Calculated properties

ordered CuGa<sub>0.5</sub>Al<sub>0.5</sub>S<sub>2</sub> (I-4)
functional: r2SCAN+rVV10
formation energy per atom: -0.84 eV per atom

AuSi (Pnma)
functional: r²SCAN
formation energy per atom: 0.13 eV per atom